When the (010) surface of Cd3S2Se (space group Imm2) (12.6 Å film) is calculated with TPSS (remark: doubtful: it includes the strain energy of another functional's geometry), the E_surf is 0.3 J/m^2.

We ran MACE-MPA-0 (machine-learned potential) on the (110) surface of MgCdSe2 (space group I-42d) (8.5 Å film) and found that its E_surf is 0.4 J/m^2.

Experiment gives TiO2 (rutile, P42/mnm) a mean surface energy of 2.2 J/m² (surface enthalpy). We ran Buckingham (force field) on a (001) slab of bronze-phase TiO2 (19.0 Å film) and found that its E_surf is 1.0 J/m^2.

When the (001) surface of NaCl (Fm-3m) is measured, the surface energy is 0.3 J/m² ((001) face, extrapolated to 0 K, cleavage or contact angle). When a (001) slab of B1 NaCl (8.4 Å film) is calculated with PBEsol, the E_surf is 0.2 J/m^2.